DFT results

1. amorphous HfO2 surface with an OH density of 6.7 nm⁻², reaction Hf(NMe2)4 → HfC8H24N4(H)* (in which the surface's O-H bond parts, with what it took from the surface in brackets; Hf(NMe2)4 = tetrakis(dimethylamido)hafnium) at a full inhibitor layer of FC6H4NH2 (bound by FC6H4NH2 + OH* → C6H5NF* + H2O; 3.3 per nm²), 1.19 nm² supercell: r2SCAN+rVV10 (remark: one patch of a glass that a learned potential made) Bader atomic charge of the O atom taking part in the reaction, at the transition state -1.35 e, Bader atomic charge of the H atom taking part in the reaction, at the transition state 0.56 e, Bader atomic charge of the N atom taking part in the reaction, at the transition state -1.22 e